First-principles data

Formula & Case & Functional & Surface formation energy [J m-2] \\
\hline
A15 Mo₃Al & (221) slab & DFT-r2SCAN & 3.23 \\